DFT results

TiVC2 [P4/mmm] | DFT-PBEsol | volume 9.3 Å³/atom
HfVO4 [Pc], biaxial ε∥ = -1%, (001) plane | PET-OMat-S (machine-learned potential) | energy relative to the unstrained cell 2.401 meV/atom | mean in-plane stress, positive in tension -3.530 GPa
Sr2BiTaO6 [Amm2], at 3 GPa | DFT-PBEsol | lattice constant a 8.076 Å | lattice constant b 6.198 Å | density 7.054 g/cm³ | mean distance to the nearest neighbour 2.077 Å | shortest distance from Bi to its first shell of neighbours 2.201 Å | change in volume -6.000 %
K2NiF4-type La2NiO4 | DFT-PBE | density of states within about 0.2 eV of the Fermi level 0.292 states/eV per atom | spin polarisation near the Fermi level -38.84 % | largest spin moment on one atom 0.651 μB [experiment: La2NiO4 (phase not stated): ordered moment 1.68 μB (for Ni, neutron diffraction)]
Tl2CrO3 [Cmcm] | PBE+U | lattice constant a 9.909 Å | lattice constant b 12.47 Å | lattice constant c 3.980 Å
MgZnO2 [Pmc21], uniaxially strained by -2% along [100] | PET-OMat-S+D3(BJ) (machine-learned potential) | lowest optical phonon at the zone centre (negative if imaginary) 94.43 cm⁻¹
hcp elemental silver, biaxial ε∥ = -3%, (0001) plane | DFT (LDA) (remark: doubtful) | energy relative to the unstrained cell 23.82 meV/atom
ZrVSi2 [Pmn21] | PET-OMat-S (machine-learned potential) | volume 15.5 Å³/atom